A substitutional S impurity at the O site in Dy(IO3)3 (dysprosium(III) iodate) in P21/c, no. 14 (defect on 4e at 0.37, 0.66, 0.05, at the chemical potentials of the phases the host would decompose to) was studied in r2SCAN with HSE06 band edges (remark: further charges may be stable), where its formation energy with Fermi level in mid gap equals 8.30 eV. The (010) surface of AgHg2BS4 in Pmn21 (ending in 2 S over 2 Hg, from the bulk band edges) was studied in r2SCAN, where its ionization energy equals 5.96 eV. A missing Zr atom in 1T-zirconium disulphide in P-3m1, no. 164 (in the growth limit that most favours this defect) was studied in r2SCAN+rVV10 with HSE06 band edges (remark: further charges may be stable), where its formation energy with Fermi level at valence band top (charge +2) equals 2.98 eV, its formation energy with Fermi level at valence band top (charge +1) equals 3.66 eV, its formation energy with Fermi level at valence band top (charge 0) equals 3.23 eV, its formation energy with Fermi level at valence band top (charge -1) equals 4.74 eV, its formation energy with Fermi level at valence band top (charge -2) equals 5.47 eV and its formation energy with Fermi level at valence band top (charge -3) equals 7.47 eV. The complex formed by a substitutional Be impurity at the B site and a substitutional Al impurity at the B site in h-boron nitride in P63/mmc, no. 194 was studied in HSE06, where its binding energy (positive if they attract) (Fermi level at the valence band's top) equals 0.67 eV, its binding energy (positive if they attract) (Fermi level at mid-gap) equals 0.05 eV and its binding energy (positive if they attract) (between neutral defects) equals 0.59 eV. Within r2SCAN+rVV10 with HSE06 band edges, Br on O's site in WOBr4 in I4 is found to have a unpaired electrons (charge +1) of 0.00 and a unpaired electrons (charge 0) of 1. Within RPA+ on r2SCAN's orbitals, Si(i) diffusion in ZnTe (zinc telluride) (neutral) (remark: this method missed its lab check) is found to have a migration barrier (in all three dimensions) of 0.61 eV. Within r2SCAN, a (310)-oriented surface of BaCu8P4 in I4/m, no. 87 (terminated by Cu over Cu and Cu) is found to have a surface energy of 0.83 J/m2. A neutral missing Ru atom in MnRuRhSb in F-43m, no. 216 (Ru-rich conditions) was studied in r2SCAN, where its unrelaxed formation energy equals 0.07 eV and its change of net moment equals -1.9 μB. Co and Si on each other's sites in epsilon-cobalt monosilicide (charge: 0) was studied in r2SCAN, where its energy to exchange two nearby atoms equals 3.75 eV. Within r2SCAN, a (110)-oriented surface of TaW in P4/nmm, no. 129 (terminated by TaW over TaW) is found to have a work function of 4.79 eV. A substitutional F impurity at the O site in La2MgPtO6 in P21/c, no. 14 (Wyckoff 4e, x = 0.34, y = 0.21, z = 0.04) was studied in r2SCAN with HSE06 band edges, where its emission width at 300 K (hole capture at charge 0) equals 0.67 eV. Within r2SCAN+rVV10 with HSE06 band edges, a missing Te atom in KLaTe2 in R-3m, no. 166 (remark: further charges may be stable) is found to have an emission width at 300 K (hole capture at charge +1) of 0.41 eV.